DFT results

crystal  symmetry  system  theory  result
Sc4InAl(11-20) surface  P-6m2, no. 187  7.4 Å thin film  PBEsol  surface energy σ 1.3 J/m2
WRu3Ge4  R3, no. 146  -  AM05  D(E) averaged from about 0.4 eV below to about 0.4 eV above E_F 0.627 states/eV per atom
La6Bi3SbTe2  C2/m, no. 12  neutral vacant Bi site (site 2 of 2), relative to the pure elements, supercell of 36 atoms  r²SCAN  ΔE_f 3.7 eV
La2AsSe  I41/amd  (001) surface, 9.1 Å film  PBEsol  D(E) averaged from about 0.2 eV below to about 0.2 eV above E_F 0.426 states/eV per atom